| compound | symmetry | functional | remark | energy of mixing from NaScPb2O6 and NaScTi2O6 in the R3 structure [meV/atom] |
|---|---|---|---|---|
| rhombohedral NaScTiPbO6 | R3 | PBEsol+U | doubtful: it includes the strain energy of another functional's geometry | 4.764 |